- amorphous indium gallium zinc oxide with an atomic ratio of In:Ga:Zn = 3:1:1, O atom (bonded to 3 In; 3.17 Å from the defect) at interstitial H (charge -1; as a hydroxyl; nearest metals Zn at 2.5 Å, Ga at 2.7 Å, In at 2.7 Å, Zn at 2.7 Å and In at 2.9 Å): LAK on r2SCAN geometries (remark: such values missed their lab check; a learned potential made the glass; it may ionize in a larger cell; metals trap two of the electrons, and in HSE06 such forms are almost never as stable as charge +1) quadrupole coupling C_Q of ¹⁷O 5.23 MHz
- amorphous In-Ga-Zn oxide (In:Ga:Zn = 1:2:1), O atom (bonded to 2 Ga and 1 Zn at 1.82 to 1.95 Å), defect-free, quenched sample 7: LAK on r2SCAN geometries (remark: such values missed their lab check; a learned potential made the glass) quadrupole coupling C_Q of ¹⁷O -4.65 MHz
- amorphous indium gallium zinc oxide with an atomic ratio of In:Ga:Zn = 2:1:3, O atom (of a hydroxyl; neighbours Ga at 2.02 Å (which has 6 O), Zn at 2.08 Å (4 O); H at 0.987 Å; 0.99 Å from the defect) at interstitial H (charge +1; as a hydroxyl; nearest metals Zn at 2.3 Å, Ga at 2.5 Å, Ga at 2.6 Å, In at 2.6 Å and In at 2.9 Å): r²SCAN (remark: such values missed their lab check; a learned potential made the glass) quadrupole coupling C_Q of ¹⁷O -4.87 MHz, field-gradient asymmetry η 0.52
- amorphous ternary oxide containing gallium and zinc in a mole ratio of 1 to 2, O atom (bonded to 1 Ga and 3 Zn; 3.81 Å from the defect) at interstitial H (charge +1; as a hydroxyl; nearest metals Ga at 2.5 Å, Zn at 2.5 Å, Zn at 2.8 Å, Ga at 3.0 Å and Zn at 3.3 Å): r²SCAN (remark: such values missed their lab check; a learned potential made the glass; includes a lasting rearrangement of the glass) quadrupole coupling C_Q of ¹⁷O 3.39 MHz, field-gradient asymmetry η 0.31
- amorphous indium gallium zinc oxide with an atomic ratio of In:Ga:Zn = 1:3:6, O atom (bonded to 1 In and 2 Zn at 1.87 to 2.22 Å), undefected host, quenched structure no. 5: LAK on r2SCAN geometries (remark: such values missed their lab check; a learned potential made the glass) quadrupole coupling C_Q of ¹⁷O 1.77 MHz
- amorphous indium gallium zinc oxide with an atomic ratio of In:Ga:Zn = 3:2:1, O atom (bonded to 2 In and 1 Ga at 1.84 to 2.11 Å), undefected host, quenched structure no. 6: LAK on r2SCAN geometries (remark: such values missed their lab check; a learned potential made the glass) quadrupole coupling C_Q of ¹⁷O 5.48 MHz
- amorphous ternary oxide containing indium and zinc in a mole ratio of 1 to 5, O atom (bonded to 4 Zn; 3.21 Å from the defect) at interstitial H (charge +1; as a hydroxyl; nearest metals Zn at 2.4 Å, Zn at 2.5 Å, Zn at 2.5 Å, Zn at 2.6 Å and Zn at 2.6 Å): LAK on r2SCAN geometries (remark: such values missed their lab check; a learned potential made the glass; includes a lasting rearrangement of the glass; the sign means little, as η is near 1) quadrupole coupling C_Q of ¹⁷O 2.27 MHz
- amorphous indium gallium zinc oxide with an atomic ratio of In:Ga:Zn = 4:1:1, O atom (bonded to 4 In at 2.08 to 2.21 Å), undefected host, quenched structure no. 7: LAK on r2SCAN geometries (remark: such values missed their lab check; a learned potential made the glass) quadrupole coupling C_Q of ¹⁷O -1.84 MHz
- amorphous ternary oxide containing gallium and zinc in a mole ratio of 5 to 1, O atom (bonded to 3 Ga at 1.84 to 1.98 Å), undefected host, quenched structure no. 4: LAK on r2SCAN geometries (remark: such values missed their lab check; a learned potential made the glass) quadrupole coupling C_Q of ¹⁷O 4.97 MHz
- amorphous ternary oxide containing indium and gallium in a mole ratio of 1 to 5, O atom (bonded to 1 In and 2 Ga at 1.85 to 2.33 Å), undefected host, quenched structure no. 7: r2SCAN with semicore states (remark: such values missed their lab check; a learned potential made the glass) quadrupole coupling C_Q of ¹⁷O 5.65 MHz
- amorphous In-Ga oxide (In:Ga = 1:1), O atom (bonded to 2 In and 1 Ga; 2.91 Å from the defect) at an O vacancy holding two H (charge +2; as one H on metal and a hydroxyl; the missing O was bonded to 2 In and 1 Ga; nearest metals Ga at 1.8 Å, In at 2.3 Å, In at 2.9 Å, In at 3.7 Å and Ga at 3.7 Å): LAK on r2SCAN geometries (remark: such values missed their lab check; a learned potential made the glass) quadrupole coupling C_Q of ¹⁷O 4.66 MHz
- amorphous Ga-Zn oxide (Ga:Zn = 2:1), O atom (bonded to 3 Ga; 2.44 Å from the defect) at an O vacancy (charge 0; the missing O was bonded to 2 Ga and 1 Zn; nearest metals Ga at 1.4 Å, Zn at 1.7 Å, Ga at 1.8 Å, Zn at 3.3 Å and Ga at 3.5 Å): HSE06 on r2SCAN geometries (remark: such values missed their lab check; a learned potential made the glass) quadrupole coupling C_Q of ¹⁷O -5.45 MHz
- amorphous In-Zn oxide (In:Zn = 1:2), O atom (bonded to 1 In and 3 Zn at 1.99 to 2.23 Å), defect-free, quenched sample 7: r2SCAN with semicore states (remark: such values missed their lab check; a learned potential made the glass) quadrupole coupling C_Q of ¹⁷O 1.94 MHz
- amorphous indium gallium zinc oxide with an atomic ratio of In:Ga:Zn = 2:3:1, O atom (bonded to 1 In and 2 Ga; 2.48 Å from the defect) at an O vacancy (charge +2; the missing O was bonded to 2 In, 1 Ga and 1 Zn; nearest metals In at 2.0 Å, Zn at 2.0 Å, In at 2.4 Å, Ga at 2.6 Å and Ga at 3.6 Å): r²SCAN (remark: such values missed their lab check; a learned potential made the glass) quadrupole coupling C_Q of ¹⁷O 5.47 MHz, field-gradient asymmetry η 0.42
- amorphous Ga-Zn oxide (Ga:Zn = 1:1), O atom (bonded to 1 Ga and 2 Zn; 3.87 Å from the defect) at an O vacancy holding two H (charge +2; as one H on metal and a hydroxyl; the missing O was bonded to 2 Ga and 1 Zn; nearest metals Ga at 1.8 Å, Zn at 2.2 Å, Ga at 2.9 Å, Zn at 3.1 Å and Ga at 3.2 Å): r²SCAN (remark: such values missed their lab check; a learned potential made the glass) quadrupole coupling C_Q of ¹⁷O 3.75 MHz, field-gradient asymmetry η 0.26
- amorphous In-Zn oxide (In:Zn = 5:1), O atom (bonded to 4 In; 2.85 Å from the defect) at an O vacancy holding one H (charge +1; as H on metal; the missing O was bonded to 3 In; nearest metals In at 2.1 Å, In at 2.3 Å, In at 2.4 Å, Zn at 3.1 Å and In at 3.8 Å): r²SCAN (remark: such values missed their lab check; a learned potential made the glass) quadrupole coupling C_Q of ¹⁷O 2.66 MHz, field-gradient asymmetry η 0.24
- amorphous indium gallium zinc oxide with an atomic ratio of In:Ga:Zn = 1:4:1, O atom (bonded to 3 Ga; 3.78 Å from the defect) at interstitial H (charge +1; as a hydroxyl; nearest metals Ga at 2.3 Å, Zn at 2.4 Å, Zn at 2.4 Å, Ga at 2.7 Å and Ga at 3.0 Å): LAK on r2SCAN geometries (remark: such values missed their lab check; a learned potential made the glass) quadrupole coupling C_Q of ¹⁷O 5.81 MHz
- amorphous ternary oxide containing indium and zinc in a mole ratio of 2 to 1, O atom (bonded to 2 In and 1 Zn at 1.94 to 2.31 Å), undefected host, quenched structure no. 3: LAK on r2SCAN geometries (remark: such values missed their lab check; a learned potential made the glass) quadrupole coupling C_Q of ¹⁷O 4.49 MHz
- glassy InGaZnO4, O atom (bonded to 3 Ga; 2.86 Å from the defect) at interstitial H (charge +1; as a hydroxyl; nearest metals Ga at 2.5 Å, Ga at 2.5 Å, In at 2.8 Å, In at 2.8 Å and Ga at 3.2 Å): r²SCAN (remark: such values missed their lab check; a learned potential made the glass; includes a lasting rearrangement of the glass) quadrupole coupling C_Q of ¹⁷O 5.03 MHz, field-gradient asymmetry η 0.14
- amorphous indium gallium zinc oxide with an atomic ratio of In:Ga:Zn = 1:1:2, O atom (neighbours Zn at 1.88 Å (which has 3 O), Zn at 1.99 Å (4 O), In at 2.25 Å (6 O), In at 2.53 Å (5 O); 2.4 Å from the defect) at an O vacancy (charge +2; the missing O was bonded to 1 Ga and 3 Zn; nearest metals Zn at 2.1 Å, Zn at 2.3 Å, Ga at 2.9 Å, Zn at 2.9 Å and Zn at 3.4 Å): HSE06 on r2SCAN geometries (remark: such values missed their lab check; a learned potential made the glass) quadrupole coupling C_Q of ¹⁷O 2.87 MHz, field-gradient asymmetry η 0.56
- amorphous ternary oxide containing indium and gallium in a mole ratio of 2 to 1, O atom (bonded to 3 In and 1 Ga; 2.84 Å from the defect) at an O vacancy holding two H (charge 0; as two H on metals; the missing O was bonded to 1 In and 2 Ga; nearest metals Ga at 2.0 Å, Ga at 2.1 Å, In at 2.4 Å, In at 2.9 Å and Ga at 3.6 Å): HSE06 on r2SCAN geometries (remark: such values missed their lab check; a learned potential made the glass) quadrupole coupling C_Q of ¹⁷O 1.55 MHz
- glassy Ga2O3, O atom (bonded to 3 Ga; 3.84 Å from the defect) at an O vacancy holding two H (charge 0; as two H on metals; the missing O was bonded to 3 Ga; nearest metals Ga at 1.9 Å, Ga at 2.2 Å, Ga at 2.6 Å, Ga at 2.7 Å and Ga at 2.9 Å): r²SCAN (remark: such values missed their lab check; a learned potential made the glass) quadrupole coupling C_Q of ¹⁷O 5.34 MHz, field-gradient asymmetry η 0.17
- amorphous ternary oxide containing indium and gallium in a mole ratio of 1 to 2, O atom (bonded to 1 In and 3 Ga; 2.83 Å from the defect) at an O vacancy holding one H (charge +1; as H on metal; the missing O was bonded to 2 In and 1 Ga; nearest metals Ga at 1.9 Å, In at 2.7 Å, Ga at 3.0 Å, Ga at 3.2 Å and In at 3.2 Å): LAK on r2SCAN geometries (remark: such values missed their lab check; a learned potential made the glass) quadrupole coupling C_Q of ¹⁷O -1.96 MHz
- amorphous ternary oxide containing indium and gallium in a mole ratio of 3 to 1, O atom (bonded to 3 In and 1 Ga; 3.44 Å from the defect) at interstitial H (charge -1; as a hydroxyl; nearest metals In at 2.4 Å, In at 2.6 Å, In at 2.8 Å, In at 2.8 Å and In at 3.5 Å): LAK on r2SCAN geometries (remark: such values missed their lab check; a learned potential made the glass; it may ionize in a larger cell; metals trap two of the electrons, and in HSE06 such forms are almost never as stable as charge +1; includes a lasting rearrangement of the glass) quadrupole coupling C_Q of ¹⁷O 2.93 MHz
- amorphous ternary oxide containing indium and zinc in a mole ratio of 1 to 3, O atom (bonded to 1 In and 3 Zn; to 1 In and 4 Zn without the defect; 1.76 Å from the defect) at interstitial H (charge -1; as a hydroxyl; nearest metals Zn at 2.3 Å, Zn at 2.4 Å, Zn at 2.5 Å, Zn at 2.5 Å and Zn at 2.5 Å): r²SCAN (remark: such values missed their lab check; a learned potential made the glass; it may ionize in a larger cell; metals trap two of the electrons, and in HSE06 such forms are almost never as stable as charge +1) quadrupole coupling C_Q of ¹⁷O 3.23 MHz, field-gradient asymmetry η 0.20
- amorphous ternary oxide containing gallium and zinc in a mole ratio of 1 to 5, O atom (bonded to 1 Ga and 3 Zn; 3.83 Å from the defect) at interstitial H (charge -1; as a hydroxyl; nearest metals Ga at 2.4 Å, Zn at 2.4 Å, Zn at 2.8 Å, Zn at 3.0 Å and Zn at 3.1 Å): r²SCAN (remark: such values missed their lab check; a learned potential made the glass; metals trap two of the electrons, and in HSE06 such forms are almost never as stable as charge +1; includes a lasting rearrangement of the glass; the sign means little, as η is near 1) quadrupole coupling C_Q of ¹⁷O 3.43 MHz, field-gradient asymmetry η 0.95
- amorphous In-Zn oxide (In:Zn = 1:1), O atom (bonded to 2 In and 2 Zn; 3.32 Å from the defect) at an O vacancy (charge 0; the missing O was bonded to 2 In and 2 Zn; nearest metals Zn at 1.7 Å, In at 1.8 Å, In at 2.1 Å, Zn at 2.3 Å and Zn at 3.0 Å): r²SCAN (remark: such values missed their lab check; a learned potential made the glass) quadrupole coupling C_Q of ¹⁷O -1.39 MHz, field-gradient asymmetry η 0.80
- amorphous indium gallium zinc oxide with an atomic ratio of In:Ga:Zn = 5:1:6, O atom (bonded to 1 In, 1 Ga and 2 Zn; 2.99 Å from the defect) at an O vacancy (charge +2; the missing O was bonded to 1 In, 1 Ga and 2 Zn; nearest metals Zn at 1.9 Å, Zn at 2.2 Å, Ga at 2.4 Å, In at 2.6 Å and Zn at 3.1 Å): LAK on r2SCAN geometries (remark: such values missed their lab check; a learned potential made the glass) quadrupole coupling C_Q of ¹⁷O -1.81 MHz
- amorphous In-Ga-Zn oxide (In:Ga:Zn = 1:3:2), O atom (bonded to 2 In, 1 Ga and 1 Zn; 3.12 Å from the defect) at interstitial H (charge -1; as H on metal; nearest metals Zn at 1.8 Å, In at 2.0 Å, Zn at 2.0 Å, Ga at 3.1 Å and Zn at 3.6 Å): r²SCAN (remark: such values missed their lab check; a learned potential made the glass; usually not the lowest form at this charge; includes a lasting rearrangement of the glass) quadrupole coupling C_Q of ¹⁷O 2.53 MHz, field-gradient asymmetry η 0.58